Computed values

formula & symmetry & functional & remark & result \\
\hline
(10$\bar{1}$0) Al$_2$Fe$_3$Ge surface & #194 & r2SCAN+rVV10 & - & work function 4.68 eV \\
RhTcTi$_2$ & #225 & DFT-r2SCAN & - & volume 14.6 Å³ per atom \\
MnBaLi$_3$N$_3$ & #148 & DFT-HSE06 & - & calculated band gap 2.23 eV \\
Ti$_3$O$_5$ & #12 & r2SCAN+rVV10 & the magnetic order is undecided & net magnetic moment 0.00 μB per atom \\
(20$\bar{2}$1) AlW$_2$C surface & #194 & DFT-r2SCAN & - & surface energy 1.96 J/m² \\
KGaGe & P63/mmc & DD-r2SCANH with spin-orbit coupling & - & calculated band gap 0.55 eV \\
Ca2PbI6 & R-3m & r2SCAN+rVV10 & - & bulk modulus 14 GPa \\
(170) Zn$_2$PtGd surface & #63 & DFT-r2SCAN & - & work function 3.35 eV \\
AlZr$_2$Si & #38 & r2SCAN with the RPA's correction & - & mean energy of a set of vacancies with the RPA's correction 2.66 eV \\
InNi$_4$ & #87 & DFT-r2SCAN & - & shear modulus 60 GPa; Young's modulus 162 GPa \\
RhGa$_3$Hg$_8$Cu$_4$S$_{16}$ & #5 & HSEsol & - & net magnetic moment 0.06 μB per atom \\
InSr$_3$As$_3$ & #64 & DFT-r2SCAN & - & density 4.66 g/cm³; energy above competing phases 42 meV/atom; cohesive energy 3.51 eV/atom \\